DFT results

PBEsol ΔSCF on HSE06 geometries predicts that a Ga atom (bonded to 5 O at 1.91 to 2.01 Å; 3.7 Å from the defect's centre; 0.6 Å into the amorphous InGaZnO4 from the interface) at a Ga vacancy with added 2 H (charge -1; 2.3 Å into the amorphous InGaZnO4 from the interface) in a stack of amorphous Al2O3 on an amorphous InGaZnO4 substrate (remark: atoms' shifts narrowly missed their lab check; one small model of the interface; includes a wider rearrangement of the stack; an unsure alignment; the passivant doesn't stay bonded at the defect) has a Ga 2p core-level shift relative to the same atom in the defect-free structure of -0.78 eV, an initial-state contribution to the Ga 2p core-level shift relative to the same atom without the defect of -0.84 eV and a final-state term of ΔEB(Ga 2p) relative to the same atom in the defect-free model of 0.06 eV.
r2SCAN ΔSCF on HSE06 geometries gives a Ga atom (bonded to 4 N at 1.84 to 1.97 Å; 1.8 Å from the defect's centre; 1.5 Å into the Al0.25Ga0.75N from the interface at the N face (000-1) of Al0.25Ga0.75N) at an N dangling bond (backed by three Ga) (charge -1; 1.0 Å into the Al0.25Ga0.75N from the interface at the N face (000-1) of Al0.25Ga0.75N) in a stack of Al0.25Ga0.75N/Si3N4 heterostructure formed on the polar surfaces of Al0.25Ga0.75N (remark: atoms' shifts narrowly missed their lab check; one small model of the interface) a ΔEB(Ga 2p) with respect to the mean EB inside the Al0.25Ga0.75N without the defect of -0.55 eV.
LAK ΔSCF on r2SCAN geometries gives a Ga atom (with a share of the trapped electrons; neighbours O at 1.88, 1.98 and 2.03 Å; nearest metal Ga at 2.43 Å; 1.42 Å from the defect) at an O vacancy (charge 0; the missing O was bonded to 2 Ga and 1 Zn; nearest metals Ga at 1.4 Å, Ga at 1.7 Å, Zn at 2.3 Å, Ga at 3.1 Å and Ga at 3.1 Å) in amorphous Ga-Zn-O with Ga:Zn = 2:1 (remark: not checked against measurements; a learned potential made the glass) a Ga 2p core-level shift (CLS) from the mean Ga binding energy in the pristine film of 0.05 eV.
LAK ΔSCF on r2SCAN geometries predicts that a Ga atom (neighbours O at 1.84, 1.85 and 1.86 Å; H at 1.62 Å; nearest metal Zn at 2.95 Å; 1.62 Å from the defect) at an O vacancy holding one H (charge +1; as H on metal; the missing O was bonded to 1 In, 1 Ga and 1 Zn; nearest metals Ga at 1.9 Å, Zn at 2.2 Å, Zn at 2.7 Å, In at 3.0 Å and Ga at 3.7 Å) in amorphous In-Ga-Zn oxide (In:Ga:Zn = 2:1:2) (remark: not checked against measurements; a learned potential made the glass; without the cell's charged background, about 0.2 eV higher per unit of positive charge) has a Ga 2p core-level shift (CLS) from the mean Ga binding energy in the pristine film of 0.37 eV.
LAK ΔSCF on r2SCAN geometries gives the nearest metal to an H on metal at an O vacancy holding two H (charge +2) in amorphous indium gallium zinc oxide with an atomic ratio of In:Ga:Zn = 1:3:2 (remark: not checked against measurements; a learned potential made the glass; without the cell's charged background, about 0.2 eV higher per unit of positive charge; some sites include a lasting rearrangement of the glass) an average Ga 2p binding energy shift for 7 sites occupied by Ga, with respect to the Ga average in the defect-free film of 0.45 eV, a min. ΔBE(Ga 2p) (7 Ga sites, vs. mean Ga BE of the defect-free film) of -0.20 eV and a Ga 2p core-level binding energy shift relative to the Ga average in the defect-free film (maximum over 7 sites where the atom is Ga) of 0.89 eV.
LAK ΔSCF on r2SCAN geometries gives a Ga atom (neighbours O at 1.87, 1.91, 1.92 and 1.99 Å; H at 1.80 Å; nearest metal Zn at 2.84 Å; 1.8 Å from the defect) at interstitial H (charge -1; as H on metal; nearest metals Ga at 1.8 Å, In at 1.9 Å, Ga at 2.6 Å, In at 2.8 Å and Zn at 3.5 Å) in non-crystalline InGaZnO4 formed by cooling at 3 kelvin per picosecond (remark: not checked against measurements; a learned potential made the glass; usually not the lowest form at this charge; includes a lasting rearrangement of the glass; without the cell's charged background, about 0.2 eV higher per unit of positive charge) a Ga 2p core-level shift (CLS) from the mean Ga binding energy in the pristine film of -0.16 eV.
r2SCAN ΔSCF gives a Ga atom (with a share of the trapped electrons; neighbours O at 1.86, 1.87 and 1.95 Å; nearest metal In at 2.58 Å; 2.98 Å from the defect) at interstitial H (charge -1; as a hydroxyl; nearest metals Zn at 2.5 Å, Ga at 2.5 Å, Zn at 2.6 Å, Ga at 2.7 Å and Zn at 2.8 Å) in amorphous indium gallium zinc oxide with an atomic ratio of In:Ga:Zn = 1:1:2 (remark: not checked against measurements; a learned potential made the glass; metals trap two of the electrons, and in HSE06 such forms are almost never as stable as charge +1; includes a lasting rearrangement of the glass; without the cell's charged background, about 0.2 eV higher per unit of positive charge) a Ga 2p core-level shift (CLS) from the mean Ga binding energy in the pristine film of -0.50 eV.
r2SCAN ΔSCF predicts that a Ga atom (neighbours O at 1.80, 1.92 and 1.93 Å; H at 1.53 Å; nearest metal Ga at 2.89 Å; 1.53 Å from the defect) at an O vacancy holding two H (charge +2; as one H on metal and a hydroxyl; the missing O was bonded to 2 In and 1 Ga; nearest metals Ga at 1.9 Å, In at 2.3 Å, In at 2.4 Å, In at 3.4 Å and Ga at 3.5 Å) in amorphous In-Ga-O with In:Ga = 1:2 (remark: not checked against measurements; a learned potential made the glass; includes a lasting rearrangement of the glass; without the cell's charged background, about 0.2 eV higher per unit of positive charge) has a Ga 2p core-level shift (CLS) from the mean Ga binding energy in the pristine film of -0.03 eV.
r2SCAN ΔSCF predicts that a Ga atom (neighbours O at 1.86, 1.86, 1.88 and 2.04 Å; H at 1.77 Å; nearest metal Ga at 2.79 Å; 1.77 Å from the defect) at an O vacancy holding two H (charge +2; as one H on metal and a hydroxyl; the missing O was bonded to 2 Ga and 1 Zn; nearest metals Ga at 1.7 Å, Ga at 1.9 Å, Zn at 2.3 Å, Zn at 2.7 Å and Ga at 3.4 Å) in amorphous Ga-Zn-O with Ga:Zn = 1:1 (remark: not checked against measurements; a learned potential made the glass; without the cell's charged background, about 0.2 eV higher per unit of positive charge) has a Ga 2p core-level shift (CLS) from the mean Ga binding energy in the pristine film of 0.39 eV.
r2SCAN ΔSCF gives a Ga atom (neighbours O at 1.81, 1.84, 1.85 and 1.87 Å; nearest metal Ga at 3.02 Å; 3.94 Å from the defect) at an O vacancy (charge +2; the missing O was bonded to 3 Ga; nearest metals Ga at 2.4 Å, Ga at 2.5 Å, Ga at 2.7 Å, Ga at 3.1 Å and Ga at 3.7 Å) in amorphous form of Ga2O3 (remark: not checked against measurements; a learned potential made the glass; includes a lasting rearrangement of the glass; without the cell's charged background, about 0.2 eV higher per unit of positive charge) a Ga 2p core-level shift (CLS) from the mean Ga binding energy in the pristine film of -0.35 eV.
r2SCAN ΔSCF gives a Ga atom (neighbours O at 1.84, 1.84 and 1.85 Å; H at 1.62 Å; nearest metal Ga at 3.11 Å; 1.62 Å from the defect) at an O vacancy holding one H (charge +1; as H on metal; the missing O was bonded to 1 In and 2 Ga; nearest metals Ga at 1.8 Å, In at 2.2 Å, Ga at 2.5 Å, Ga at 3.4 Å and Ga at 3.8 Å) in amorphous indium gallium zinc oxide with an atomic ratio of In:Ga:Zn = 2:3:1 (remark: not checked against measurements; a learned potential made the glass; without the cell's charged background, about 0.2 eV higher per unit of positive charge) a Ga 2p core-level shift (CLS) from the mean Ga binding energy in the pristine film of -0.16 eV.
r2SCAN ΔSCF gives the metal atom (of those within 4 Å) whose 1s level changes most at interstitial H (charge +1) in amorphous In-Ga oxide (In:Ga = 1:5) (remark: not checked against measurements; a learned potential made the glass; without the cell's charged background, about 0.2 eV higher per unit of positive charge; some sites include a lasting rearrangement of the glass) an average Ga 2p binding energy shift for 24 sites occupied by Ga, with respect to the Ga average in the defect-free film of 0.17 eV, a min. ΔBE(Ga 2p) (24 Ga sites, vs. mean Ga BE of the defect-free film) of -0.31 eV, a Ga 2p core-level binding energy shift relative to the Ga average in the defect-free film (maximum over 24 sites where the atom is Ga) of 0.86 eV, an avg. ΔBE(Ga 2p) (16 sites bonded to 4 O, vs. mean Ga BE of the defect-free film) of 0.18 eV, an avg. ΔBE(Ga 2p) (6 sites bonded to 5 O, vs. mean Ga BE of the defect-free film) of 0.15 eV and an average In 3d binding energy shift for 8 sites occupied by In, with respect to the In average in the defect-free film of -0.05 eV.